Simulation summary

orthorhombic In₂TeS₂ (Imm2); GGA-PBE; mean separation ⟨d⟩ between sulfur and its 2 closest neighbors: 2.558 angstrom
orthorhombic Tl₂Ga₂Se₂TeS (Fmm2); GGA-PBEsol (remark: doubtful); mean separation ⟨d⟩ between sulfur and its 2 closest neighbors: 2.309 angstrom